Calculated properties

FrNa2AsS4 in I-42m by r2SCAN+D3(BJ) → volume 28.4 Å³/atom
Nb-Mo compound NbMo in Cmmm by r2SCAN → energy of formation -0.08 eV/atom